NiPdPt2O6 in Cmmm, orthorhombic by HSE => high-frequency dielectric constant 7.31, optical refractive index 2.70, linear birefringence 0.156, sub-bandgap reflectance 0.212, αe 17.9 Å³ per formula unit
La2SiO4(CN2) in P21/c by r²SCAN => high-frequency dielectric constant 3.87, ionic contribution to the dielectric constant 11.5, optical refractive index 1.97, linear birefringence 0.149, sub-bandgap reflectance 0.106, αe 15.7 Å³ per formula unit
La2Cu2O5 in Pbam, orthorhombic by PBEsol+U => high-frequency dielectric constant 7.63, ionic contribution to the dielectric constant 20.2, optical refractive index 2.76, linear birefringence 0.561, sub-bandgap reflectance 0.219, αe 18.1 Å³ per formula unit
Gd2Si4CN6 in P21/c by r2SCAN and HSE06 => high-frequency dielectric constant 5.19, ionic contribution to the dielectric constant 11.7, optical refractive index 2.28, linear birefringence 0.041, sub-bandgap reflectance 0.152, αe 21.4 Å³ per formula unit
K4P2O7 in P63/mmc by r²SCAN (remark: has imaginary modes) => high-frequency dielectric constant 2.21, optical refractive index 1.49, linear birefringence 0.015, sub-bandgap reflectance 0.038, αe 15.5 Å³ per formula unit, wavenumber of the highest-lying longitudinal polar phonon 1179 cm^-1 [experiment: K4P2O7 (phase not stated): refractive index 1.495 (at 589 nm, in the basal plane)]
KBa4Bi3O in I4/mcm, tetragonal by r2SCAN and r2SCAN+rVV10 => high-frequency dielectric constant 7.79, ionic contribution to the dielectric constant 7.49, optical refractive index 2.79, linear birefringence 0.038, sub-bandgap reflectance 0.223, αe 55.8 Å³ per formula unit
orthorhombic Al2Mo3O12 by r²SCAN => high-frequency dielectric constant 3.04, ionic contribution to the dielectric constant 3.55, optical refractive index 1.74, linear birefringence 0.021, sub-bandgap reflectance 0.073, αe 25.0 Å³ per formula unit
Li6Sr3Ta2O11 in Pmma, orthorhombic by HSE => high-frequency dielectric constant 3.33, optical refractive index 1.83, linear birefringence 0.028, sub-bandgap reflectance 0.085, αe 26.7 Å³ per formula unit
NH4Al(CO3)(OH)2 in Pnma, orthorhombic by HSE => high-frequency dielectric constant 2.42, optical refractive index 1.55, linear birefringence 0.129, sub-bandgap reflectance 0.047, αe 8.39 Å³ per formula unit
Sr2LaInTe4 in P2/m, monoclinic by HSE => high-frequency dielectric constant 7.46, optical refractive index 2.73, linear birefringence 0.208, sub-bandgap reflectance 0.215, αe 47.6 Å³ per formula unit
BaSi6ON8 in Imm2, orthorhombic by HSE => high-frequency dielectric constant 3.87, optical refractive index 1.97, linear birefringence 0.016, sub-bandgap reflectance 0.106, αe 22.3 Å³ per formula unit
Ag3SnF7 in Cm, monoclinic by HSE => high-frequency dielectric constant 2.66, optical refractive index 1.63, linear birefringence 0.008, sub-bandgap reflectance 0.057, αe 13.3 Å³ per formula unit
Ge2WF8 in P-1 by HSE => high-frequency dielectric constant 2.69, optical refractive index 1.64, linear birefringence 0.116, sub-bandgap reflectance 0.059, αe 14.0 Å³ per formula unit
K2FeF5 in C2/m by r2SCAN+U and HSE06 => high-frequency dielectric constant 2.15, ionic contribution to the dielectric constant 5.08, optical refractive index 1.47, linear birefringence 0.017, sub-bandgap reflectance 0.036, αe 7.89 Å³ per formula unit
Ba2SrWO6 in C2/m, monoclinic by HSE => high-frequency dielectric constant 3.90, optical refractive index 1.98, linear birefringence 0.009, sub-bandgap reflectance 0.108, αe 18.6 Å³ per formula unit
C16H20CoO10 in P-1 by HSE => high-frequency dielectric constant 2.83, optical refractive index 1.68, linear birefringence 0.376, sub-bandgap reflectance 0.065, αe 35.9 Å³ per formula unit
Sr3GeO in Imma, orthorhombic by r2SCAN and r2SCAN+rVV10 => high-frequency dielectric constant 12.3, ionic contribution to the dielectric constant 15.9, optical refractive index 3.51, linear birefringence 0.108, sub-bandgap reflectance 0.309, αe 23.9 Å³ per formula unit
Sr2TaO3N in Cmcm by HSE => high-frequency dielectric constant 4.69, optical refractive index 2.17, linear birefringence 0.350, sub-bandgap reflectance 0.136, αe 13.6 Å³ per formula unit
Bi2(SO4)3 in C2/c, monoclinic by r²SCAN => high-frequency dielectric constant 3.21, ionic contribution to the dielectric constant 16.2, optical refractive index 1.79, linear birefringence 0.075, sub-bandgap reflectance 0.080, αe 24.6 Å³ per formula unit
C12H16AgBF4N4O2 in P-4, tetragonal by r2SCAN and r2SCAN+rVV10 => high-frequency dielectric constant 2.37, ionic contribution to the dielectric constant 1.48, optical refractive index 1.54, linear birefringence 0.058, sub-bandgap reflectance 0.045, αe 30.3 Å³ per formula unit
MgSnF6 in R-3 by r²SCAN => high-frequency dielectric constant 2.02, ionic contribution to the dielectric constant 2.78, optical refractive index 1.42, linear birefringence 0.003, sub-bandgap reflectance 0.030, αe 6.50 Å³ per formula unit
C8H20BNaO4 in P21212 by HSE => high-frequency dielectric constant 2.08, optical refractive index 1.44, linear birefringence 0.036, sub-bandgap reflectance 0.033, αe 19.7 Å³ per formula unit
Pb2(PO4)I in P21/c by r²SCAN => high-frequency dielectric constant 4.40, ionic contribution to the dielectric constant 20.9, optical refractive index 2.10, linear birefringence 0.138, sub-bandgap reflectance 0.126, αe 20.6 Å³ per formula unit
pyrope (Mg3Al2Si3O12) by r²SCAN => high-frequency dielectric constant 2.91, ionic contribution to the dielectric constant 10.2, optical refractive index 1.71, linear birefringence 0.000, sub-bandgap reflectance 0.068, αe 17.4 Å³ per formula unit [experiment: refractive index 1.714 (pyrope, at 589 nm, approximate)]
Y4CrOS6 in Pmn2_1, orthorhombic by r2SCAN and HSE06 (remark: has imaginary modes) => high-frequency dielectric constant 6.58, optical refractive index 2.57, linear birefringence 0.059, sub-bandgap reflectance 0.193, αe 36.2 Å³ per formula unit, wavenumber of the highest-lying longitudinal polar phonon 472 cm^-1
LiScP2O7 in P2_1, monoclinic by HSE => high-frequency dielectric constant 2.57, optical refractive index 1.60, linear birefringence 0.031, sub-bandgap reflectance 0.053, αe 11.3 Å³ per formula unit
cubic spinel Zn2GeO4 by HSE => high-frequency dielectric constant 3.84, optical refractive index 1.96, linear birefringence 0.000, sub-bandgap reflectance 0.105, αe 8.39 Å³ per formula unit [experiment: Zn2GeO4 (hexagonal, R-3): refractive index 1.802 (at 589 nm, along c)]
La2AlVO6 in P2_1/c, monoclinic by HSE => high-frequency dielectric constant 4.52, optical refractive index 2.13, linear birefringence 0.078, sub-bandgap reflectance 0.130, αe 14.9 Å³ per formula unit
beta-TiBr3 by r2SCAN+U+rVV10 and HSE06 => high-frequency dielectric constant 4.05, ionic contribution to the dielectric constant 2.34, optical refractive index 2.01, linear birefringence 0.354, sub-bandgap reflectance 0.113, αe 14.0 Å³ per formula unit
KZn2(BO3)Br2 in R32 by r²SCAN => high-frequency dielectric constant 2.56, ionic contribution to the dielectric constant 2.30, optical refractive index 1.60, linear birefringence 0.037, sub-bandgap reflectance 0.053, αe 16.5 Å³ per formula unit
AgTiF6 in P-1, triclinic by HSE => high-frequency dielectric constant 2.73, optical refractive index 1.65, linear birefringence 0.172, sub-bandgap reflectance 0.060, αe 9.66 Å³ per formula unit
Na2Mn(SO4)2 in C2/c, monoclinic by r2SCAN+U and HSE06 => high-frequency dielectric constant 2.44, ionic contribution to the dielectric constant 5.10, optical refractive index 1.56, linear birefringence 0.015, sub-bandgap reflectance 0.048, αe 12.3 Å³ per formula unit